Calculated properties

r2SCAN meta-GGA run on Au1 Ga7 La2 [P4mm, No. 99] finished: width of the hyperbolic frequency range = 0.00 eV, avg. Im ε_inter for λ from 800 to 2500 nm = 49
r2SCAN meta-GGA run on Ca5AuIn4 [P4/mmm] finished: width of the hyperbolic frequency range = 0.00 eV, avg. Im ε_inter for λ from 800 to 2500 nm = 20
r2SCAN meta-GGA run on Ni3 Si1 [I4/mmm, No. 139] finished: width of the hyperbolic frequency range = 0.00 eV, avg. Im ε_inter for λ from 800 to 2500 nm = 47
r2SCAN meta-GGA run on Pt1 Sn4 [P4/nbm, No. 125] finished: width of the hyperbolic frequency range = 0.00 eV, avg. Im ε_inter for λ from 800 to 2500 nm = 59
r2SCAN meta-GGA run on Cu1 La1 Ni1 Zn2 [Imm2, No. 44] finished: width of the hyperbolic frequency range = 0.00 eV, avg. Im ε_inter for λ from 800 to 2500 nm = 54
r²SCAN+rVV10 run on Ba2N [P-3m1] finished: width of the hyperbolic frequency range = 0.24 eV, avg. Im ε_inter for λ from 800 to 2500 nm = 3.9
r2SCAN meta-GGA run on Mg1 Rh4 Y3 [R-3m, No. 166] finished: width of the hyperbolic frequency range = 0.00 eV, avg. Im ε_inter for λ from 800 to 2500 nm = 36
r2SCAN meta-GGA run on Ag5 Sr6 [Immm, No. 71] finished: width of the hyperbolic frequency range = 0.00 eV, avg. Im ε_inter for λ from 800 to 2500 nm = 22